- CaAu₂Al in P6₃/mmc: LDA electronic DOS in a window of about ±0.4 eV centered on the Fermi energy 0.395 states/eV per atom
- FrAg₃S₂ in P3̄m1, Agᵢ× defect, relative to the pure elements, supercell of 36 atoms: HSE (remark: doubtful: it includes the strain energy of another functional's geometry) formation energy E_f 1.58 eV
- FeCo₂Pt (1 1 0) in P4mm, 3.7 Å thick film: GGA-PBEsol work function 4.99 eV
- Y₂C₃N₆ in C2/m, Ge_C defect (site 1 of 2), site fraction 1/9: HSE theoretical maximum gap around the Fermi energy 3.765 eV, theoretical occupied-unoccupied gap 3.765 eV
- V₅As₃ in C2/c, Ge_As defect (next to 2 As and 8 V), site fraction 1/12: LDA (remark: doubtful: the average over energy may be far from the value at the Fermi level itself, and can even change the other way) electronic DOS in a window of about ±0.4 eV centered on the Fermi energy 0.777 states/eV per atom
- Pd₃Se₄ in R3̄m, Te_Se defect (site 1 of 2), site fraction 1/16: r²SCAN+D3(BJ) substitution energy -0.03 eV
- LiVF₆ (1 0 0) in C2/m, 11.3 Å thick film: HSE average nearest-neighbor distance 1.787 Å, vertical distance between the film's topmost and bottommost nuclei 11.27 Å, minimum distance between any two atoms 1.720 Å
- infinite-layer CaCuO₂, Cl_O defect, site fraction 1/16: r²SCAN lattice parameter a 3.901 Å, unit-cell edge length c 3.191 Å, mean distance between the dopant and its 2 nearest neighbours 2.120 Å, ΔV_atom/V_atom 4.413 %
- SrLaRu₂Ge₂ in P4mm, V_Ru× defect, relative to the pure elements, supercell of 24 atoms: GGA-PBEsol formation energy E_f 1.27 eV
- MgYAl in P31m, Ga substituting for Al (next to 3 Mg and 6 Y), 1 in 9: PET-MAD-S 1.6 (machine-learned potential) substitution energy -0.65 eV
- Sr₂NbN₃ in C2/c, Ir_Nb defect, site fraction 1/4: MACE-MPA-0 (machine-learned potential) substitution energy 5.15 eV
- Sr2CaLaTe4 in P2/m: r²SCAN bulk elastic modulus 41 GPa
- Ge₇S₂Te₅ in Cm, Se_Te defect (site 3 of 5), site fraction 1/15: HSE theoretical maximum gap around the Fermi energy 0.802 eV, theoretical occupied-unoccupied gap 0.802 eV
- ordered In₀.₈₇₅Ga₀.₁₂₅P₀.₅As₀.₅ in Pmm2, Se_As defect (next to 4 In), site fraction 1/8: HSE (remark: doubtful: it includes the strain energy of another functional's geometry) substitution energy 0.44 eV
- SrAu₃Sn₃ (0 0 1) in Pmmn, 9.5 Å thick film: HSE (remark: doubtful) electronic DOS in a window of about ±0.2 eV centered on the Fermi energy 0.271 states/eV per atom
- Au₂Ag₃ (0 0 1) in C2/m, 9.1 Å thick film: vdW-DF-cx (remark: doubtful: it includes the strain energy of another functional's geometry) surface energy 1.51 J/m^2
- Ge₁₁Si in P4̄m2, Geᵢ× defect, 24-atom supercell: HSE theoretical occupied-unoccupied gap 0.000 eV
- Sc4CdZnO8 in F-43m, neutral O interstitial, 28-atom cell, from the pure elements: HSE formation energy E_f 1.62 eV
- Ba₂PtZn₃Ga₄ in P4̄m2, Al_Pt defect, site fraction 1/4: HSE (remark: doubtful) substitution energy 0.94 eV
- CuIn in P63/mmc, neutral Cu-on-In antisite, 24-atom cell: r²SCAN electronic DOS in a window of about ±0.4 eV centered on the Fermi energy 0.339 states/eV per atom
- YIrGe (1 1 0) in Pnma, 5.4 Å thick film: r²SCAN average nearest-neighbor distance 2.564 Å, vertical distance between the film's topmost and bottommost nuclei 4.430 Å, minimum distance between any two atoms 2.345 Å
- Zr₅C₄ (101̄1) in R3̄m, 8.6 Å thick film: HSE (remark: doubtful: it includes the strain energy of another functional's geometry) surface energy 3.29 J/m^2
- trirutile WV₂O₆ (0 0 1), 17.2 Å thick film: LDA+U (remark: doubtful: it includes the strain energy of another functional's geometry) surface energy 2.01 J/m^2
- Hf₄C₂AsS (112̄0) in P6̄m2, 5.0 Å thick film: HSE theoretical band gap E_g 0.00 eV
- Ta₂NbSiC₄ in P3m1, Ge_C defect (next to 1 Nb and 3 Ta), site fraction 1/16: HSE electronic DOS in a window of about ±0.4 eV centered on the Fermi energy 0.301 states/eV per atom
- Pt₃In₂Sb (0 1 0) in Cmcm, 7.1 Å thick film: GGA-PBEsol electronic DOS in a window of about ±0.2 eV centered on the Fermi energy 0.330 states/eV per atom
- ordered Hg₀.₅Zn₀.₅Te in I4̄2d: HSE formation enthalpy -0.45 eV per atom
- RuCo2CuAl4 in I4/mmm, (100) surface, 7.9 Å film: HSE theoretical band gap E_g 0.00 eV
- ordered In₀.₅Al₀.₅Se in P1̄: LDA theoretical band gap E_g 0.49 eV
- Mg₃Zn₃SeO₅ in R32: r²SCAN formation enthalpy -1.91 eV per atom
- MnZn₆Ga₆ in C2/m: GGA-PBEsol total magnetic moment per atom 0.17 μ_B/atom
- ordered Mg₃In₀.₇₅Ga₀.₂₅ in P4/mmm, Au_Mg defect (site 4 of 5), site fraction 1/48: HSE electronic DOS in a window of about ±0.4 eV centered on the Fermi energy 0.331 states/eV per atom